DFT results

crystal & space group & functional & formation energy [eV per atom] & lab value \\
\hline
Sc2Rh12Si7 & P-3 & r2SCAN & -0.97 & - \\
LaRhSb2 & P4/nmm, tetragonal & r2SCAN+rVV10 & -0.96 & - \\
Ce2CuPuS5 & Cmc2_1, orthorhombic & r2SCAN & -1.98 & - \\
PbZnInBr5 & C2/c, monoclinic & r2SCAN+rVV10 & -0.91 & - \\
Fe7Al12 & P-1 & r2SCAN & -0.23 & - \\
Ca4InSn2 & R-3m, rhombohedral & r2SCAN & -0.64 & - \\
EuReN3 & C2/c & r2SCAN & -0.74 & - \\
Th2Co7 & P63/mmc & r2SCAN & -0.04 & - \\
KPdIrO6 & P312, trigonal & r2SCAN & -0.76 & - \\
CmAtO5 & C2/c, monoclinic & r2SCAN & -1.33 & - \\
Ni3Sn2 & Pnma & r2SCAN & -0.21 & Ni3Sn2 (phase not stated): formation enthalpy -157 kJ/mol, or -0.325 eV/atom (298 K) \\
LaNi2Si & R-3m & r2SCAN & -0.66 & - \\
C3H5N & Pnma, orthorhombic & r2SCAN+rVV10 & -0.06 & - \\
C14Cl10 & P-1, triclinic & r2SCAN+rVV10 & -0.01 & - \\
BaCuCl3 & P2_1/c, monoclinic & r2SCAN+rVV10 & -2.04 & - \\
Ag3ZrF8 & Pm-3m & r2SCAN & -2.37 & - \\
Sm2Rh3Ge5 & Ibam, orthorhombic & r2SCAN & -0.87 & - \\
MgMnPd14 & P4/mmm, tetragonal & r2SCAN & -0.22 & - \\
Mg2Ir2Zn3 & C2/m & r2SCAN & -0.28 & - \\
Y2RuSn2 & Ibam, orthorhombic & r2SCAN & -0.61 & - \\
Na2NpPuCl8 & P2/m, monoclinic & r2SCAN+U & -2.29 & - \\
K3Pu3SbSe8 & R-3m, rhombohedral & r2SCAN+rVV10 & -1.51 & - \\
Ca2CuZn5 & Cmcm, orthorhombic & r2SCAN & -0.22 & - \\
Li4Mn3HfS8 & R-3m, rhombohedral & r2SCAN & -1.35 & - \\
C14H13BrClN3O3 & P-1, triclinic & r2SCAN+rVV10 & -0.17 & - \\
Sr3Rh4Si4 & Immm & r2SCAN & -0.82 & - \\
La2Zn2Ga & Cmmm & r2SCAN & -0.46 & - \\
Ca2MgPt4Sn3 & P-4m2 & r2SCAN & -0.83 & - \\
Gd2MgGeO6 & R-3, rhombohedral & r2SCAN & -3.05 & - \\
Am2Ge2O7 & Fd-3m, cubic & r2SCAN & -2.52 & - \\
AgPH2Se4 & P1 & r2SCAN & -0.06 & - \\
Na3Dy3SnSe8 & R-3m, rhombohedral & r2SCAN+rVV10 & -1.65 & - \\